Computed values

When hexagonal HgO is calculated with DFT (LDA), the lowest Γ-point phonon frequency excluding acoustic modes (imaginary reported as negative) is 38.32 cm-1.
We ran DFT-PBE on LaLuO3 (I4/mcm) and found that its lowest Γ-point phonon frequency excluding acoustic modes (imaginary reported as negative) is -210.0 cm-1.
We ran MACE-MPA-0 (machine-learned potential) on ScIn3O6 (Cm) and found that its lowest Γ-point phonon frequency excluding acoustic modes (imaginary reported as negative) is 59.77 cm-1.
When In2GaSe3 (C2/m) is calculated with DFT (LDA), the lowest Γ-point phonon frequency excluding acoustic modes (imaginary reported as negative) is 35.10 cm-1.
We ran MACE-MPA-0 (machine-learned potential) on Ge4HfSnO8 (P2/m) (remark: doubtful: it relaxed to a cell whose proportions differ from the given one's by over 8%) and found that its lowest Γ-point phonon frequency excluding acoustic modes (imaginary reported as negative) is 60.85 cm-1.
When AlB2-type TiB2 is calculated with CHGNet 0.3.0 (machine-learned potential), the lowest Γ-point phonon frequency excluding acoustic modes (imaginary reported as negative) is 216.0 cm-1.
When CoNiCu (I4mm) is calculated with EAM (force field), the lowest Γ-point phonon frequency excluding acoustic modes (imaginary reported as negative) is 165.8 cm-1.
We ran DFT-r2SCAN on SiTi (Fm-3m) (-0.5% (001) biaxial strain) and found that its lowest Γ-point phonon frequency excluding acoustic modes (imaginary reported as negative) is 396.0 cm-1.
We ran DFT-PBEsol on a sheet of Al4TeSSe2 and found that its lowest Γ-point phonon frequency excluding acoustic modes (imaginary reported as negative) is 55.73 cm-1.
Experimentally, NaMgF3 (neighborite, Pnma) has a refractive index of 1.364 (at 589 nm, mean index) and a size of the birefringence of 0.003 (at 589 nm). We ran r2SCAN+D3(BJ)-ATM on cubic perovskite NaMgF3 and found that its lowest Γ-point phonon frequency excluding acoustic modes (imaginary reported as negative) is -36.96 cm-1, its mean clamped-ion dielectric constant is 1.875, its isotropically averaged refractive index n(λ → ∞) is 1.369 and its optical birefringence (extraordinary minus ordinary) is 0.000.
We ran MACE-MPA-0 (machine-learned potential) on TaNbP2 (Imm2) (uniaxial [010] strain of +0.5%) and found that its lowest Γ-point phonon frequency excluding acoustic modes (imaginary reported as negative) is 120.7 cm-1.
We ran PET-OMAD-S (machine-learned potential) on Au4BN2Cl (P4/mmm) and found that its lowest Γ-point phonon frequency excluding acoustic modes (imaginary reported as negative) is 25.95 cm-1.